According to MS-B86bl, the (100) Na5H4F surface (C2/m, No. 12) (d_slab = 9.7 Å) has an ionization energy of 3.8 eV.
At the PBEsol level, an Al_C center in Cs2MgFeC6N6 (Fm-3m, No. 225) (on 1 of 12 sublattice sites) shows a net spin moment of the cell of 1 μB and a largest spin moment on one atom of 0.505 μB.
At the SevenNet-0 (machine-learned potential) level, Y4HfTiIr2Si4 (I-42m, No. 121) shows a transverse speed of sound in a polycrystal of 1.984 km/s and an elastic Debye temperature of 245.9 K.
According to r2SCAN, CaLa2Cu2O6 (I4/mmm) has a density of states within about 0.4 eV of the Fermi level of 0.147 states/eV per atom.
At the PBEsol level, an O_N center (site 2 of 2) in Sc5ZrN6 (C2/m, No. 12) (on 1 of 18 sublattice sites) shows a density of states within about 0.4 eV of the Fermi level of 0.161 states/eV per atom.
At the PBEsol level, the (11-20) RbLiPdF6 surface (P312, No. 149) (d_slab = 7.9 Å) shows an ionization energy of 7.5 eV.
According to HSE06, the (100) YNi2Sb2 surface (P4/nmm, No. 129) (d_slab = 8.7 Å) has a calculated band gap of 0.0 eV.
At the mBEEF level, HfTi2TaS2Te5Se (Pm, No. 6) shows a calculated band gap of 0.0 eV.
According to HSE12, the (11-20) surface of Co2Ni7 (P-31m) (8.5 Å film) (remark: doubtful: it includes the strain energy of another functional's geometry) has a surface energy of 1.7 J/m².
According to HSE06, the (010) Zn4SSe3 surface (Cm, No. 8) (d_slab = 7.9 Å) has an electron affinity of 3.4 eV.
According to vdW-DF-C09, a neutral V_Y center (next to 2 Ge, 1 S and 3 Se) in Y6Ge2Se3S (P-1, No. 2) (36 atoms per supercell) has a density of states within about 0.4 eV of the Fermi level of 0.270 states/eV per atom.
At the HSE03 level, FeB-type ZrSi shows a density of states within about 0.2 eV of the Fermi level of 0.213 states/eV per atom.
According to r2SCAN, the (110) surface of Rb2IrO2F4 (C2/m) (10.3 Å film) has a magnetic moment of 0.1 μB per atom.
According to r2SCAN, IrRh2Al4 (Cmmm, No. 65) has a lattice constant a of 5.774 Å, a lattice constant b of 8.468 Å, a lattice constant c of 4.214 Å, a density of 8.155 g/cm³, a mean distance to the nearest neighbour of 2.558 Å and a mean distance from Rh to its 12 nearest neighbours of 2.679 Å.
At the PET-MAD-S 1.6 (machine-learned potential) level, the (11-20) NaBeP surface (P63/mmc, No. 194) (d_slab = 3.7 Å) shows a surface energy of 0.9 J/m².
According to r2SCAN, a Si_Al center in Cd4Al6O12Te (I-43m, No. 217) (on 1 of 12 sublattice sites) (remark: doubtful: the moment doesn't fit the electron count, so bands are partly filled on this k-mesh) has a net spin moment of the cell of 0.723 μB and a largest spin moment on one atom of 0.028 μB.
According to r2SCAN, RbKCdSi (Amm2, No. 38) has a density of 3.142 g/cm³, a mean distance to the nearest neighbour of 3.097 Å, a lattice constant a of 6.360 Å, a lattice constant b of 10.75 Å, a lattice constant c of 8.195 Å and a mean distance from Si to its 2 nearest neighbours of 2.553 Å.
According to MACE-MPA-0 (machine-learned potential), Al3Ga2P5 (Imm2) has a volume of 21 Å³ per atom.
According to SevenNet-0 (machine-learned potential), Sc3Ru3BP2 (P-62m, No. 189) has a bulk modulus of 182 GPa.
According to HSE06, C substituting for P (site 1 of 3) in Ga6Al2N5P3 (Pm) (1 in 6) (remark: doubtful) has a calculated widest gap near the Fermi level of 0.385 eV, a net spin moment of the cell of 0.500 μB and a largest spin moment on one atom of 0.141 μB.
At the PBEsol level, the (110) surface of BaYIn2 (P4/mmm) (11.0 Å film) shows a work function of 3.1 eV.
According to BEEF-vdW, the (10-10) Sc3RuCo2Sn3 surface (P-62m, No. 189) (d_slab = 12.8 Å) has a calculated band gap of 0.0 eV.
At the PET-MAD-S 1.6 (machine-learned potential) level, an In_Ir center in L12 TiIr3 (on 1 of 24 sublattice sites) shows a substitution energy of 0.9 eV.
According to HSE12s, the (010) Fe5As surface (Cmmm, No. 65) (d_slab = 11.8 Å) has a density of states within about 0.2 eV of the Fermi level of 0.354 states/eV per atom, a spin polarisation near the Fermi level of -37.75 % and a largest spin moment on one atom of 3.383 μB.